First-principles data

BaIrGeO6 in P312, (11-20) surface, 5.1 Å film; DFT (PBEsol) (remark: not the ground state); surface energy 0.59 J/m^2
CaZnO2 in P3121, Ag substituting for Zn, 1 in 9; WC (remark: doubtful: it includes the strain energy of another functional's geometry); substitution energy E_sub 3.56 eV
A15 V3Sb in Pm-3n; r2SCAN meta-GGA; DOS within ~0.4 eV of EF 0.706 states/eV per atom
C40 NbGe2; r2SCAN+SOC; DOS within ~0.2 eV of EF 0.382 states/eV per atom
MnTe2 in P-3m1, #164; DFT-LDA; magnetic moment per atom 0.75 μ_B/atom
AlPSiS in P3m1, sheet, 2 layers; rVV10; cleaving energy 0.35 J/m^2
Nb3MoCN2 in Immm; HSE06 hybrid DFT (remark: doubtful: it includes the strain energy of another functional's geometry); E_form -0.82 eV/atom
BaPd2Au (10-10) in R-3m, #166, 5.3-Å-thick slab; HSE06 hybrid DFT; theoretical energy gap 0.00 eV
MgNiP (100) in P4/nmm, #129, 7.5-Å-thick slab; DFT-LDA (remark: doubtful: it includes the strain energy of another functional's geometry); surface energy 1.29 J/m^2
TaNbW2Co8 in P3m1, #156, Ni_Co (site 2 of 4), 1 of 24 replaced; HSE06 hybrid DFT; DOS within ~0.4 eV of EF 0.787 states/eV per atom
Sc3BiS6 (010) in P21/m, #11, 5.6-Å-thick slab; r2SCAN meta-GGA; ionization potential (IP) 6.46 eV
HfGe2 in C2/c, #15, As_Ge (6-fold site), 1 of 20 replaced; DFT (PBEsol); DOS within ~0.4 eV of EF 0.323 states/eV per atom